Simulation summary

* In2GaAs3 (I-4m2): DFT (r2SCAN) ρ 5.472 g/cm3, nearest-neighbor distance averaged over all atoms 2.561 Å, lattice constant a 4.207 Å, lattice parameter c 17.97 Å, average distance from the As site to its 4 nearest neighbors 2.584 Å